Computed values

formula; symmetry; system; theory; result
Ca3NOPm3Tl2; P4mm, No. 99; -; r²SCAN+rVV10; "elastic shear modulus 54.3 GPa; Young's modulus E 130 GPa"
Cr2Nb16O14TiV (001); P4/mmm, No. 123; spin polarization neglected; DFT (PBEsol); E_surf 1.28 J/m^2
B2Ni5O10Zr; Pmc2_1, No. 26; -; HSE06 hybrid DFT; cell volume per atom 9.9 Å³ per atom
Ti2TcO6; Imm2; -; r2SCAN meta-GGA; "elastic shear modulus 61 GPa; Young's modulus E 166 GPa"